DFT results

At the transition-state theory on optB88-vdW//r²SCAN+rVV10 (no better than guessing on published processes) level, the initial uptake of (benzene)(1,3-cyclohexadiene)ruthenium after the inhibitor aniline (100 Pa; a layer with a one-molecule gap in each cell wherever it stays) on uncovered TiN(100) compared with amorphous SiO2 having an OH density of 4.1 nm⁻² (precursor pressure at the surface 10 Pa) (remark: r2SCAN+rVV10 missed its lab check on sticking probabilities; first steps on ideal surfaces, not a film's selectivity; one patch of a glass that a learned potential made; the limits are for a further step that takes 1 s or no time; the slab has a lower form; this approach missed its lab check on selectivity; uptake on SiO2 may be too low; uptake on TiN(100) is rough) shows a lower limit of log10 of the uptake rate on TiN(100) over that on SiO2 (150 °C) of -24.0, a lower limit of log10 of the uptake rate on TiN(100) over that on SiO2 (250 °C) of -19.8, a lower limit of log10 of the uptake rate on TiN(100) over that on SiO2 (350 °C) of -16.6, a upper limit of log10 of the uptake rate on TiN(100) over that on SiO2 (150 °C) of -23.0, a upper limit of log10 of the uptake rate on TiN(100) over that on SiO2 (250 °C) of -15.9 and a upper limit of log10 of the uptake rate on TiN(100) over that on SiO2 (350 °C) of -11.0.